[LAK on r2SCAN geometries] amorphous 1:4:1 indium-gallium-zinc oxide, O atom (bonded to 3 Ga at 1.81 to 1.94 Å), pristine, quenched model 1 (remark: such values missed their lab check; a learned potential made the glass): ¹⁷O QCC (C_Q) = 4.60 MHz
[HSE06] in-layer Cl interstitial in free-standing BiOCl monolayer (remark: the same atoms are lower as another defect; such sites, shapes and spins missed their lab check): net spin magnetic moment (q = +2) = 1 μB, net spin magnetic moment (q = +1) = 0.0 μB, net spin magnetic moment (q = 0) = 1 μB, net spin magnetic moment (q = -1) = 0.0 μB
[PBE0-D3(BJ) on r2SCAN+rVV10 geometries] non-crystalline Zn2SiO4, reaction Si-O + H2O → Si-OH + H-O of one molecule with one Si-O bond, for cleavage of an individual 1.6 Å Si–O bond chosen for a low-lying transition state, target Si bearing 4 O, departing O shared by 1 Si and 1 Zn, bridging angle 109° (remark: a learned potential made the glass): calculated band gap E_g at Γ of the pristine host (no molecule present) = 4.84 eV, calculated reactant-state energy gap of the cell at the Gamma point (molecule alongside) = 4.91 eV, calculated band gap E_g of the simulation cell (Γ point, product) = 4.89 eV
[HSE06-D3(BJ)//r2SCAN+rVV10] Al0.25Ga0.75N(0001):H, reaction Mg(C5H5)2(g) + H* → MgC5H5* + C5H6(g) (exchange with a surface group; the molecule's C atom bonds to the surface group's H atom, and the rest of the molecule stays on the surface) at a surface Ga atom, 3/4 ML H, 1.04 nm² supercell (remark: not checked against measurements; a higher saddle may lie on the way; a lower path may exist; crowded by its periodic images; one random arrangement of the alloy; other bonds change too): activation energy from the start of the reaction path = 1.08 eV, relative energy of the transition state (zero = separated reactants) = -0.37 eV, reverse activation energy from the adsorbed products = 0.20 eV
[r2SCAN-D4//ωB97X-D3(BJ)] F⁻ production by DEA to gas-phase PbOF with PbO as the neutral fragment (remark: not checked against measurements): thermochemical onset at 0 K = -0.31 eV
[ωB97X-D3(BJ)] gaseous Nb(SH)5, name: pentakis(sulfanyl)niobium: ZPVE = 1.331 eV
[DD-PBE0 on HSE06 geometries] 3C-silicon carbide, substitutional N on the C site neighboring a vacancy on the Si sublattice, 3C polytype, charge 0, spin 3/2, about C3v symmetry, nucleus: C with 4 Si at 1.88 to 1.90 Å, 2.91 Å from the atom with the most spin, mean of 3 alike (remark: a state with opposed spins is lower; not HSE06's ground state): A_iso(¹³C) = 5.97 MHz, anisotropic ¹³C HFC A_aniso (A∥ = A_iso + 2A_aniso) = 1.69 MHz, spin density integrated over the atom's Voronoi cell = 0.045 electrons
[LAK on r2SCAN geometries] sulfur-doped GaAs (F-43m) with a dopant concentration of 6.9×10²⁰ atoms/cm³ (3.12% of the arsenic replaced), neutral dopants on a regular lattice, r2SCAN cell of the dopant-free crystal, SOC off (remark: not checked against measurements): CBM-referenced L-valley energy of the dopant-free host = 0.269 eV, conduction valley shift (E_L − E_c)_doped − (E_L − E_c)_undoped = 0.144 eV